Calculated properties

Crystal; Case; Functional; Remark; Result
low-density amorphous InGaZnO4 (5.24 g/cm³); "O atom (of those within 4 Å) whose 1s level changes most at an O vacancy holding one H (charge -1; with two electrons trapped on metals)"; r²SCAN; "such values missed their lab check; a learned potential made the glass; some sites may ionize in a larger cell; some sites include a lasting rearrangement of the glass; most sites are probably less stable than at charge +1"; "3-site mean of the magnitude of C_Q = eQV_zz/h for O-17 bound to 1 In and 2 Ga 4.31 MHz; size of the quadrupole coupling C_Q of ¹⁷O (mean over the 4 sites where it's bonded to 1 In, 1 Ga and 1 Zn) 4.76 MHz"
alpha-quartz SiO2; B_{Si}–Mg_{Si} pair, charge 0, spin 1/2, about C1 symmetry, nucleus: B with 3 O at 1.35 to 1.38 Å, part of the defect, 3.04 Å from the atom with the most spin; r2SCAN on HSE06 geometries; -; "¹¹B quadrupolar coupling constant C_Q 3.32 MHz; Voronoi atomic spin population ρ 0.000 electrons"